Computed values

At the rev-vdW-DF2 level, MoF2* → MoF* + F* on Mo(110) (remark: this method puts whole depositions too far uphill) shows a ΔE_rxn (species adsorbed separately) of 0.30 eV. According to optB88-vdW//rev-vdW-DF2, the reaction Ru(cymene)* + O* → Ru* + cyclo[C(CH(CH3)2)CHCHC(CH3)(O)CHCH]* on Ru(10-15) (cymene: p-cymene) (remark: this method puts whole depositions too far uphill) has a ΔE_rxn (species adsorbed separately) of 1.57 eV. At the HSE06-D3(BJ)//r2SCAN+rVV10 with a ωB97M-V cluster correction level, the reaction GeH2(g) → GeH2* (addition to dangling bonds; the Ge atom bridges the two sites) at the two atoms of the upper terrace's last dimer (bare Si and bare Si) on stepped Si(001)-(2×1) with rebonded SB steps, H-terminated except at the reaction site (4.73 nm² cell) (remark: not checked against measurements) shows an E(product) − E(separated reactants) of -2.94 eV. At the optB88-vdW//rev-vdW-DF2 level, the reaction Co(iPr-amd)* → Co* + iPr-amd* on Co(0001) (iPr-amd: N,N'-diisopropylacetamidinate) (remark: this method puts whole depositions too far uphill) shows a ΔE_rxn (species adsorbed separately) of 0.12 eV. According to rev-vdW-DF2//r2SCAN+rVV10, the reaction O-H* + Ru(EtCp)2 → O-Ru(EtCp)* + EtCpH (Ru(EtCp)2 = bis(ethylcyclopentadienyl)ruthenium) at a full inhibitor layer of (dimethylamino)trimethylsilane (bound by SiMe3(NMe2) + H* → SiC3H9* + C2H7N; 2.0 per nm²) on β-Si3N4(0001) surface with OH and NH densities of 6.0 and 6.0 nm⁻², respectively (1.50 nm² cell) (remark: not checked against measurements; the slab has a lower form) has a reaction energy from the separated reactants to the adsorbed products of 2.66 eV and a reaction energy from the separated reactants to the separated products of 2.66 eV. According to rev-vdW-DF2, the reaction RhCl(CO)2* + AlCl3* → AlCl4* + Rh(CO)2* on Al/Rh-terminated RhAl(110) (remark: this method puts whole depositions too far uphill) has a ΔE_rxn (species adsorbed separately) of -0.31 eV. According to rev-vdW-DF2, the reaction Ti(C2H5)Br3* + H* → TiBr3* + C2H6* on Al-terminated γ-TiAl(110) (remark: this method puts whole depositions too far uphill) has a ΔE_rxn (species adsorbed separately) of 0.13 eV. According to rev-vdW-DF2 on r2SCAN+rVV10 geometries, the reaction Si-O + HF → Si-F + H-O of one molecule with one Si-O bond in densified amorphous SiO2 (at one 1.64 Å bond picked for a low product, with the attacked Si bonded to 4 O, and the leaving O to 2 Si at an angle of 123° to the bond) (remark: the same calculation in r2SCAN+rVV10 missed its lab check on reaction energies; the glass is a bond-switching model) has a reaction energy relative to the gas-phase molecule and the pristine glass (negative = exothermic) of -0.86 eV. According to r2SCAN+rVV10, the reaction O-H* + Hf(NMe2)4 → O-Hf(NMe2)3* + HNMe2 (first ligand exchange) on hydroxylated anatase-phase TiO2 (001), terminal OH site density 4.7 per nm² (1.28 nm² cell) (remark: not checked against measurements; charge probably enters the slab's conduction band, so it's sensitive to the k-mesh and method) has a ΔE_rxn from the separated reactants to the separated products, at the most favourable site found of -1.86 eV. At the r2SCAN+rVV10//rev-vdW-DF2 level, the elementary step *IrCl(CO)3 + *AlH2 → *Ir(CO)3 + *AlH2Cl on the Ir(111) surface (remark: this method puts whole depositions too far uphill; a bond is so stretched that an adsorbate may be little more than its pieces) shows a ΔE_rxn (species adsorbed separately) of -1.28 eV. At the optB88-vdW//rev-vdW-DF2 level, the reaction Co(Me-amd)* → Co(CH3NC(CH3)NCH2)* + H* on Co/Si-terminated CoSi2(110) (Me-amd: N,N'-dimethylacetamidinate) (remark: this method puts whole depositions too far uphill) shows a ΔE_rxn (species adsorbed separately) of 0.08 eV. At the optB88-vdW//r2SCAN+rVV10 level, the reaction HfCp2Cl2 → Hf(C5H5)2Cl* + Cl* (HfCp2Cl2 = dichlorobis(cyclopentadienyl)hafnium) at a full inhibitor layer of butanethiol (bound by BuSH → C4H9S* + ½ H2; 6.1 per nm²), less one molecule per cell, on bare Cu(111) (1.48 nm² cell) (remark: not checked against measurements; a product has no bond to the surface, and might desorb; a surface atom is drawn up, over an unknown barrier; the inhibitors move aside, over an unknown barrier) shows a reaction energy from the separated reactants to the adsorbed products of 0.74 eV. According to RPBE//rev-vdW-DF2, NH2N* → NHN* + H* on Ni(111) (remark: not checked against measurements) has a ΔE_rxn (species adsorbed separately) of 0.21 eV. At the HSE06-D3(BJ)//r2SCAN+rVV10 level, the reaction Mo(CO)6 → Mo(CO)5* + CO on amorphous WO3 with 4.1 × 10¹⁴ OH/cm² (model of W native oxide) (1.46 nm² cell) (remark: not checked against measurements; one patch of a glass that a learned potential made) shows a reaction energy from the separated reactants to the adsorbed products of 0.26 eV, a reaction energy from the separated reactants to the separated products of 0.40 eV and an energy cost of desorbing the volatile by-product of 0.14 eV. According to optB88-vdW//r2SCAN+rVV10, the reaction OH* + MeSH → SMe* + H2O (MeSH = methanethiol) on amorphous Al2O3 surface bearing 7.2 OH groups per nm² (1.11 nm² cell) (remark: not checked against measurements; one patch of a glass that a learned potential made; the gaseous product is hardly bound there; the product isn't quite the equation's; the slab has a lower form) has a reaction energy from the separated reactants to the adsorbed products of 0.35 eV. At the optB88-vdW//rev-vdW-DF2 level, the reaction Rh(PF3)2* + AlH3Cl* → RhH(PF3)2* + AlH2Cl* on Rh(111) (remark: this method puts whole depositions too far uphill; a bond is so stretched that an adsorbate may be little more than its pieces; a ligand is bound by another atom than usual) shows a ΔE_rxn (species adsorbed separately) of -0.13 eV. At the rev-vdW-DF2 level, CH3CH2CH2CH* → CH3CH2CH2C* + H* on Al/Ni-terminated NiAl(110) (remark: not checked against measurements) shows a ΔE_rxn (species adsorbed separately) of -0.34 eV. At the rev-vdW-DF2 level, SiF3N(CH3)2(a) → SiF2N(CH3)2(a) + F(a) on the Si-terminated (111) face of NiSi2 (remark: not checked against measurements) shows a ΔE_rxn (species adsorbed separately) of -0.47 eV. At the r2SCAN+rVV10//rev-vdW-DF2 level, *Mo(NH)F → *Mo(HF)N on β-Mo2N(001) (Mo/N termination) (remark: this method puts whole depositions too far uphill) shows a ΔE_rxn (species adsorbed separately) of 2.15 eV. At the r2SCAN+rVV10 level, the reaction [C2F3O2]* + HfCp(NMe2)3 → NMe2* + [C2F3O2]Hf(C5H5)(NMe2)2* (HfCp(NMe2)3 = (cyclopentadienyl)tris(dimethylamido)hafnium) at a full inhibitor layer of CF3COOH (bound by CF3COOH + OH* → C2O2F3* + H2O; 4.2 per nm²), less one molecule per cell, on amorphous HfO2 with 6.7 OH per nm² (1.19 nm² cell) (remark: not checked against measurements; one patch of a glass that a learned potential made) shows a reaction energy from the separated reactants to the adsorbed products of -0.45 eV. According to rev-vdW-DF2, MoO2(ads) → MoO(ads) + O(ads) on Si-terminated tetragonal MoSi2(112) (remark: this method puts whole depositions too far uphill) has a ΔE_rxn (species adsorbed separately) of 0.28 eV. According to RPBE//r2SCAN+rVV10, the reaction CH3* + H* → CH4(g) (recombinative desorption) at the two atoms of the upper terrace's last dimer (Ge-CH3 and Ge-H) on stepped Si(001)-(2×1) with rebonded SB steps, H-terminated except at the reaction site (4.73 nm² cell) (remark: not checked against measurements) has a reaction energy ΔE_r to the isolated products of 0.52 eV, an energy change of reaction up to the adsorbed products of 0.62 eV and an energy needed to release the adsorbed product into the gas phase of -0.10 eV. At the r2SCAN+rVV10 level, the etch step *ReBr + *Br → ReBr2(g) (the Re is an adatom, and takes Br from the terrace) on Re(0001) with a terrace Br density of 1.0 per nm² (1.05 nm² cell) (remark: not checked against measurements; the open-shell product is less sure) shows an overall reaction energy to the desorbed products of 6.33 eV and an energy of the desorbed gaseous product relative to its adsorbed state of 6.07 eV. According to r2SCAN+rVV10, the reaction MoOCl4* + H2 → MoHCl4(OH)* on MoCl4* + Cl* on a-Ta2O5 (from MoCl5, 4.7 OH/nm², one O moved from the surface to Mo on relaxation) (1.27 nm² cell) (remark: not checked against measurements; one patch of a glass that a learned potential made; the precursor's own reaction is doubtful; the reference surface relaxed to a lower form; the slab has a lower form) has a reaction energy from the separated reactants to the adsorbed products of 0.81 eV. At the HSE06-D3(BJ)//r2SCAN+rVV10 level, the etch step (*C)3SiH + F2(g) → (*C)2SiHF + *CF (F2 breaking the Si-C back bond) on (0001)-oriented 4H-SiC in which every outermost silicon atom carries one hydrogen atom (0.98 nm² cell) (remark: not checked against measurements; a ligand bridges two atoms, which the equation doesn't show; on the hexagonally stacked one of this polytype's two terraces) shows an energy change on forming the product from the separated reactants of -1.98 eV. At the RPBE//rev-vdW-DF2 level, CH3NC* → CH2NC* + H* on Al/Co-terminated CoAl(110) (remark: not checked against measurements) shows a ΔE_rxn (species adsorbed separately) of 0.10 eV. At the r2SCAN+rVV10//rev-vdW-DF2 level, loss of one H atom from adsorbed CH3CH(CH3)CH3 to the surface, forming CH3CH(CH2)CH3* and H*, on Al-terminated CuAl2(001) (θ phase) (remark: not checked against measurements) shows a ΔE_rxn (species adsorbed separately) of 0.40 eV. According to RPBE//rev-vdW-DF2, the reaction TiCl* → Ti* + Cl* on Si-terminated C54-TiSi2(111) precovered with 8.8 Si per nm² (1.36 nm² cell) (remark: this method puts whole depositions too far uphill) has a ΔE_rxn (species adsorbed separately) of 0.84 eV. According to optB88-vdW//rev-vdW-DF2, the SiH3SiHSiH3* ⟶ SiH3SiH* + SiH3* dissociation on the mixed Ru/Si-terminated (110) facet of RuSi (CsCl type) (remark: not checked against measurements; a bond is so stretched that an adsorbate may be little more than its pieces) has a ΔE_rxn (species adsorbed separately) of -0.24 eV. According to RPBE//rev-vdW-DF2, the reaction cyclo[CH(SiH3)CHCHCHCH]* → cyclo[CH(SiH2)CHCHCHCH]* + H* on Si-terminated TiSi(210) (axes b < c < a) (remark: not checked against measurements) has a ΔE_rxn (species adsorbed separately) of 0.01 eV. According to rev-vdW-DF2, the dissociation of Ta(NH2)Cl* into Ta(NH2)* and Cl* on N-terminated ε-TaN(10-11) (remark: this method puts whole depositions too far uphill) has a ΔE_rxn (species adsorbed separately) of 0.23 eV. At the PBE0-D3(BJ) on r2SCAN+rVV10 geometries level, the reaction Hf-N + NH3 → Hf-NH2 + H-N of one molecule with one Hf-N bond in Hf2Si2O5N2 with an amorphous structure (lowest found in a search over such bonds) (remark: the same calculation in r2SCAN+rVV10 missed its lab check on reaction energies; a learned potential made the glass; the search is unsure in glasses with a metal; the attacked bond doesn't fully break) shows a reaction energy relative to the gas-phase molecule and the pristine glass (negative = exothermic) of -1.55 eV.